* bare (010) surface of NiSi (space group Pnma, b < a and b < c), C atom (in C3H9Si; bonded to 3 H and Si; one of 3 alike) of reacted SiMe3(NHSiMe3) (split into C3H9Si (on Si) and C3H10NSi (on Si)), adsorbed at an areal density of 0.44/nm²: PBEsol ΔSCF on r2SCAN+rVV10 geometries (remark: its lab check passed, but had no case like this; the thin slab distorts; the surface is metastable, as it has a lower form; other products may be lower) core-level C 1s binding energy (from the Fermi level, calibrated to one measured line) 283.96 eV
* MgZnO₂ (Pmc2₁) with 6.25% Zr substitution for Mg (1.3×10²¹ cm⁻³), ordered alloy, neutral dopants in a periodic supercell, undoped r2SCAN lattice parameters, without SOC: r2SCAN (remark: not checked against measurements) Fermi level above the conduction band edge 1.523 eV
* reaction Pt(CH3)2(cod)(g) + 10 (CH3)2NNH2(g) → Pt(s) + 10 CH3NCH2(g) + 10 HCN(g) + 19 H2(g), cod: 1,5-cyclooctadiene: RPBE//rev-vdW-DF2 (remark: this method missed its lab check, putting depositions too far uphill) electronic reaction energy 14.82 eV, reaction free energy with each gas at 1 bar (200 °C) -9.81 eV, reaction free energy with each gas at 1 bar (300 °C) -13.84 eV, reaction free energy with each gas at 1 bar (400 °C) -17.93 eV
* (-111) surface of monoclinic HfO₂, originally clean, then dosed with 0.8 HF per nm², recoil ejection of HfF from the surface, outward-normal kick to the whole HfF group incl. shared ligands, 6 Hf-O and 1 F-Hf bonds to the surface, Hf 1.71 Å below the highest atom, 1.31 nm² cell, 0 K, one trajectory, 16.88 eV recoil, departing fragment = kicked atoms plus ligands that stayed on them, minus any that broke away: r2SCAN molecular dynamics (remark: may be off, as the trajectory didn't conserve energy well) rise of the departing fragment (at 162.01 fs) 3.50 Å, rise of the departing fragment (at 229.96 fs) 4.00 Å, rise of the departing fragment (at 333.13 fs) 4.50 Å
* amorphous InZnO_x (In/Zn = 5/1), O atom (neighbours In at 2.10 Å (which has 5 O), In at 2.12 Å (5 O), In at 2.30 Å (6 O), In at 2.31 Å (5 O); 2.43 Å from the defect) at an O vacancy (charge 0; the missing O was bonded to 4 In; nearest metals In at 1.9 Å, In at 2.3 Å, In at 2.5 Å, In at 2.7 Å and Zn at 3.1 Å), 1 eV line broadening, absolute energy scale set by the measured peak of ZnO: r2SCAN with a full core hole (remark: not checked against measurements; a learned potential made the glass; it may ionize in a larger cell) peak cross-section of the O K-edge absorption (1st of 3 peaks) 1.04 Mb, peak cross-section of the O K-edge absorption (2nd of 3 peaks) 0.80 Mb, peak cross-section of the O K-edge absorption (3rd of 3 peaks) 0.64 Mb
* α-cristobalite SiO₂(101) surface with 4.9 single silanol groups/nm², reaction O-InMe2* + OH → O-InMe(OH)* + Me (ligand's substitution by a radical; following O-H* + InMe3 → O-InMe2* + CH4; the grafted In is bonded to one O and one OH of the surface), simulation box cross-sectional area: 1.63 nm2: r2SCAN+rVV10 length of the new In-O bond in the product 2.04 Å
* balanced reaction Mo(PF₃)₆(g) + 2 N₂O(g) ⟶ Mo(s) + 2 N₂(g) + 4 PF₃(g) + 2 POF₃(g): r2SCAN+rVV10//rev-vdW-DF2 (remark: this method missed its lab check, putting depositions too far uphill) electronic reaction energy -2.71 eV, reaction free energy with each gas at 1 bar (200 °C) -6.99 eV, reaction free energy with each gas at 1 bar (300 °C) -7.80 eV, reaction free energy with each gas at 1 bar (400 °C) -8.59 eV
* clean Ge(100)-p(2×2) surface with asymmetric dimers, N atom (bonded to 3 Si, and to Ge of the surface) of intact adsorbed trisilylamine, adsorbed at an areal density of 0.78/nm²: PBEsol ΔSCF on r2SCAN+rVV10 geometries (remark: its lab check passed, but had no case like this; at best metastable, as a reacted form is lower) core-level N 1s binding energy (from the vacuum level of the adsorbate-free surface, calibrated to one measured line) 403.57 eV
* reaction of TaH₂Cl₃ with H₂ to form TaH₃Cl₂ and HCl in the gas phase: ωB97M-V//ωB97X-D3(BJ) Eckart tunneling factor at the highest transition state (100 °C) 1, Eckart tunneling factor at the highest transition state (200 °C) 1, Eckart tunneling factor at the highest transition state (300 °C) 1, Eckart tunneling factor at the highest transition state (400 °C) 1
* clean NiAl(110), ordered monolayer of the carboxylic acid C7HF5O2 (R-COOH → RCOO* + ½ H2, R = pentafluorophenyl), surface density 4.33 molecules per nm², 2 in each cell: r2SCAN+rVV10 on rev-vdW-DF2 geometries (remark: not checked against measurements) reaction energy per molecule (from the uncoated surface and the gas, negative if favourable) -2.06 eV, work function of the uncoated surface 4.86 eV
* the reaction (CH3)3CNH2* → CH3C(CH2)(CH3)NH2* + H* on Ru(0001) precovered with 1.3 cod per nm², 1.59 nm² cell, cod: 1,5-cyclooctadiene: harmonic transition-state theory on optB88-vdW//rev-vdW-DF2 (remark: the same calculation in rev-vdW-DF2 missed its lab check on clean surfaces' barriers; any barrier to entering the layer is left out; may be too fast, as any rise to the separated fragments isn't counted) log10 of the reaction probability per collision from the gas (300 °C, if the layer doesn't block it) -0.3
* h-BN (P6₃/mmc), B vacancy, at the measured lattice, charge 0, spin 1/2, about C2v symmetry, nucleus: B with 3 N at 1.41 to 1.45 Å, 1.41 Å from the atom with the most spin, mean of 2 alike: r2SCAN on HSE06 geometries (remark: may be spin-contaminated; in a test radical the isotropic part was over 25% off the all-electron value) isotropic ¹¹B hyperfine coupling a -18.1 MHz, axial ¹¹B hyperfine coupling b (A∥ = a + 2b) 6.28 MHz